AgAlSSe [I212121] was studied in r²SCAN, where its volume equals 22.8 Å³/atom.
Within GGA-PBEsol, LaPtSbO₆ [P312] (+0.8% equibiaxial strain in (0001)) is found to have a volume of 13.9 Å³/atom.